Calculations on Ge on Ti's site in anatase TiO2 in I41/amd (charge +1, spin 1/2, about Cs symmetry, nucleus: Ti with 6 O at 1.87 to 2.30 Å, 2.3 Å from the atom with the most spin) with DD-PBE0 on HSE06 geometries yield an A$_{iso}$(⁴⁷Ti) of 1.43 MHz, a ⁴⁷Ti anisotropic hyperfine coupling b (A∥ = a + 2b) of 0.02 MHz, a ⁴⁷Ti QCC of 26.1 MHz and a spin density integrated over the atom's Voronoi cell of -0.009 electrons.
With r2SCAN on HSE06 geometries, we obtain for the H$_{i}$–Ti$_{Si}$ pair in beta-trisilicon tetranitride (charge 0, spin 1/2, about Cs symmetry, nucleus: Ti with 5 N at 1.91 to 2.54 Å and 1 H at 2.32 Å, part of the defect and with the most spin) (remark: transition-metal guests' couplings missed their lab check; much of the isotropic part may be the PAW potential's error; the orbital term is left out, and may be large; in a test radical the isotropic part was over 25% off the all-electron value) an A$_{iso}$(⁴⁷Ti) of 26.3 MHz.